Computed values

According to r2SCAN+rVV10 shifted to the HSE06 gap, orthorhombic CsCuSe4 (P212121) has an index of refraction along a at a wavelength of 589 nm of 4.26, a RI at 589 nm (along b) of 3.29 and an index of refraction along c at a wavelength of 589 nm of 2.60.
According to r2SCAN+U, tetragonal BaAc2Mn2O7 (I4/mmm) has a transport spin polarization P_t of 100 %.
According to r2SCAN+rVV10 shifted to the HSE06 gap, triclinic NbCl4F (P-1) has a long-wavelength refractive index of 1.98, an ε_∞ of 3.94, a RI at 589 nm of 2.09, a long-wavelength Δn of 0.213, a 589 nm birefringence of 0.266 and an Abbe no. of 12.
At the r²SCAN level, ScCrAs2 (R-3m) shows a mean Bader atomic volume of scandium of 11.0 Å3, a mean Bader atomic volume of chromium of 11.3 Å3 and a mean Bader atomic volume of arsenic of 25.8 Å3.
At the r2SCAN+rVV10 level, triclinic NiC8H12S4 (P-1) shows an energy separation ΔE to the next valence band of 0.79 eV.
According to r²SCAN, rhombohedral LaB2C (R-3m) has an interband part of Im ε(ω) at a photon energy of 0.5 eV of 19, an interband part of Im ε(ω) at a photon energy of 0.75 eV of 18, an interband part of Im ε(ω) at a photon energy of 1 eV of 11, an interband part of Im ε(ω) at a photon energy of 1.25 eV of 9.9, an interband part of Im ε(ω) at a photon energy of 1.5 eV of 11 and an interband part of Im ε(ω) at a photon energy of 2 eV of 11.
At the r²SCAN level, orthorhombic Ho3Pd4Ge4 (Immm) shows a formation enthalpy of -0.96 eV/atom.
According to r²SCAN, monoclinic Pd8GaBi2 (C2/m) has a ⟨ε_2^inter⟩ (800–2500 nm) of 46.
At the r2SCAN+rVV10 level, Sn(SO4)2·2H2O (P21/c) shows a valence band DOS mass of 6.6 mₑ, a valence band effective density of states N_v at 300 K of 4.3e+20 cm⁻³ and an energy separation ΔE to the next valence band of 0.00 eV.
According to r2SCAN+rVV10, monoclinic C9H15N9OZn (Cc) has a V/N of 9.3 Å^3/atom.
At the r²SCAN level, monoclinic Mn2Fe (C2/c) shows a total magnetic moment per atom of 0.00 μB per atom.
According to r²SCAN, trigonal SrMgPt2Ge2 (P-3m1) has a real permittivity ε′ at 633 nm of -3.9 and an absorptive part ε_2 of the complex permittivity for 633 nm light of 8.2.